Simulation summary

Within r²SCAN+U, the (100) surface plane of NiHfF6 [Fm-3m, cubic] (top layer half a layer of F, then NiHfF4) is found to have a local moment on the nickel atoms nearest the surface of 1.74 μ_B.

A substitutional aluminum impurity at the titanium site (AlTi) in TiS2 [R-3m, rhombohedral] was studied in r²SCAN+rVV10 with HSE06 band edges, where its (0/−) thermodynamic transition level above the valence band edge equals 0.00 eV and its (0/−) thermodynamic transition level below the conduction band edge equals 0.65 eV.

The (101) surface plane of Ruddlesden-Popper Sr3Fe2O6 (top layer FeO, then O, from the bulk band edges) was studied in HSE06, where its VBM depth below vacuum equals 5.32 eV.

The (110) surface plane of Y2Co2In [Cmmm, orthorhombic] (top layer Y, then Co) was studied in r2SCAN, where its electron work function equals 3.01 eV.

The (100) surface of LiScSi2O6 [C2/c] (ending in half a plane of O over O, Si, half a plane of O and LiSc, from the bulk band edges) was studied in r2SCAN, where its VBM depth below vacuum equals 8.48 eV.

Within r²SCAN on a learned potential's paths, lithium hopping between interstitial positions in Li2TaNbO6 [R3, rhombohedral] (ion charge: 1, path: the easiest that leads in all three directions) is found to have an energy barrier for 3D migration of 0.81 eV.

The (10-1) surface of Ca2MnWO6 [P21/c] (ending in O over O, O and Ca) was studied in r²SCAN+U, where its calculated surface gap equals 2.02 eV.

The (001) surface plane of BaCr2(P2O7)2 [P-1, triclinic] (top layer O, then PO) was studied in r²SCAN+U, where its surface energy γ equals 0.81 J/m^2.